{"formula": "Sn2ZrTiO6", "sg": "No. 123", "xc": "SevenNet-l3i5 (machine-learned potential)", "bulk modulus B [GPa]": 162}